When a surface Mo atom (bonded to H, O and 10 Mo, and to As of the adsorbate; 1.1 Å below the adsorbate-free surface's top heavy atom; one of 2 alike) beside reacted AsH3 (split into AsH (on Mo) and 2 × H (on Mo)) on Mo(110), with half a layer of O in threefold hollows (2×1) (coverage 0.89 per nm²) is calculated with RPBE ΔSCF on r²SCAN+rVV10 geometries (remark: its lab check passed, but had no case like this; other products may be lower), the binding energy E$_{b}$ of the molybdenum 3d5/2 level with respect to the Fermi energy after calibration to one experimental line is 228.02 eV and the Mo 3d5/2 core-level shift with respect to the substrate line is 0.13 eV.